LAK on r2SCAN geometries predicts that an O atom (neighbours Zn at 1.88 Å (which has 4 O), In at 2.07 Å (4 O), In at 2.18 Å (5 O); 3.01 Å from the defect) at an O vacancy holding one H (charge 0; as H on metal; the missing O was bonded to 4 In; nearest metals In at 2.1 Å, In at 2.2 Å, In at 2.6 Å, In at 2.7 Å and Ga at 3.6 Å) in amorphous InGaZnO4 of low density (5.53 g/cm³) (remark: not checked against measurements; a learned potential made the glass; this form is never the stable one in HSE06) has an oxygen-17 isotropic hyperfine coupling (HFC) of -28.9 MHz, a principal ¹⁷O HFCC (smallest in magnitude) of -18.3 MHz, a ¹⁷O HFC tensor principal value of intermediate magnitude of -18.7 MHz and an oxygen-17 principal hyperfine parameter A of largest magnitude of -49.7 MHz.